CsCl-type PdLi (Pm-3m, cubic), (100) facet
functional: r²SCAN
surface energy σ: 1.24 J m-2

Sc4AgIn3 (P4/mmm)
functional: r²SCAN
mean atomic volume: 21.8 Å³/atom

Cu2GeTeS2 (Cmc21, orthorhombic)
functional: r²SCAN
shear modulus: 33 GPa
tensile modulus: 85 GPa

Ca2Al2Ge3 (C2/m), elements: metals
functional: r²SCAN
minimum anti-site pair energy: 0.97 eV

Zn4Mg7BaO12 (P3m1, trigonal)
functional: r²SCANh
calculated band gap: 3.41 eV

Sn3GeO5 (P21, monoclinic)
functional: r²SCAN
mean atomic volume: 16.5 Å³/atom

SnHgCu2Se3S (Cm, monoclinic)
functional: r²SCAN
density ρ: 6.24 g/cm3
energy above the lowest-energy combination of other phases: 12 meV/atom
atomisation energy per atom: 3.09 eV per atom

Na2Ag4In3 (P-3m1), (0001) surface
functional: BEEF-vdW, on RPBE's structures
remark: relaxed again into space group C2/m, with a volume 11% larger than its try's
ΔE_ads of H* (DFT, BEEF-vdW): 0.26 eV
ΔE_ads of Cl* (DFT, BEEF-vdW): -1.92 eV
ΔE_H* − ΔE_Cl* from BEEF-vdW: 2.18 eV

WSeS (P-3m1)
functional: r²SCAN+rVV10
mean atomic volume: 19.4 Å³/atom

AuCsI2Cl (I4/mmm, tetragonal)
functional: HSE
calculated band gap: 0.82 eV

pyroxene MnCaGe2O6
functional: r²SCAN
density ρ: 4.52 g/cm3
energy above the lowest-energy combination of other phases: -4 meV/atom
atomisation energy per atom: 5.24 eV per atom

Ti4CN3 (R-3m)
functional: r²SCAN, Reuss's bound at 300 K
bulk modulus in the Reuss approximation at room temperature from the r2SCAN meta-GGA: 275.6 GPa

CdPdNd (P-62m, hexagonal)
functional: r²SCAN
mean atomic volume: 22.9 Å³/atom

ThCoCl (R-3m, rhombohedral)
functional: r²SCAN+rVV10
density ρ: 7.78 g/cm3
energy above the lowest-energy combination of other phases: 9 meV/atom
atomisation energy per atom: 5.37 eV per atom
density of states at the Fermi level: 0.18 per eV per atom

W16Sc15LuN48 (R3, rhombohedral)
functional: r²SCANh
calculated band gap: 2.43 eV

V5Rb3O14 (P31m, trigonal)
functional: r²SCAN
density ρ: 3.50 g/cm3
energy above the lowest-energy combination of other phases: -15 meV/atom
atomisation energy per atom: 5.52 eV per atom

3R-ScAgO2
functional: HSE
electronic part of the relative permittivity (εel): 4.79
frequency of the softest optical mode at the Brillouin-zone center: 95 cm^-1
highest Γ-point phonon frequency including LO–TO splitting: 700 cm^-1

CdNa (Fd-3m, cubic), (110) facet
functional: r²SCAN
surface energy σ: 0.43 J m-2

VPa2S6 (C2/m, monoclinic)
functional: r²SCAN+rVV10
magnetic moment per atom: 0.00 μB per atom

Sr2RuNbO6 (P21/c), (112) surface
functional: r²SCAN
surface energy σ: 1.38 J m-2

PrSbO4 (P21/c, monoclinic), H interstitial (H_i)
functional: r²SCAN+rVV10, against HSE06's band edges
remark: 4f levels left out
deepest defect transition level, from the nearer of the VBM and CBM: 0.56 eV
donor ionisation energy (EC − ED): 0.56 eV
H⁺ interstitial formation energy at the valence band edge: -2.42 eV

TaAgCs2S4 (Fddd, orthorhombic), (012) facet
functional: r²SCAN
surface energy σ: 0.18 J m-2

Pr4BBr5 (C2/m)
functional: r²SCAN+rVV10
E_f: -1.63 eV per atom

ThCs2Te3 (C2/m, monoclinic)
functional: r²SCAN+rVV10
E_f: -1.47 eV per atom